CsCl-type NpTe, point defect Br(Te), 1 in 16 / PBEsol / density of states within about 0.4 eV of the Fermi level 2.921 states/eV per atom / spin polarisation near the Fermi level 88.50 % / net spin moment of the cell 77.25 μB / largest spin moment on one atom 4.125 μB
trigonal Ba7Al13 intermetallic (space group P-3m1), point defect K(Ba) (site 2 of 4), 1 in 14 / PBEsol / substitution energy 1.27 eV
CaZnGe (space group P63/mmc), (11-20) surface, 4.2 Å film / PBEsol (remark: doubtful) / density of states within about 0.2 eV of the Fermi level 0.301 states/eV per atom
chalcopyrite CuGaSe2, point defect W(Cu), 1 in 10 / r2SCAN / lattice constant a 5.632 Å / lattice constant c 11.22 Å / mean distance from the doped site to its 4 nearest neighbours 2.421 Å / change in volume per atom 1.975 %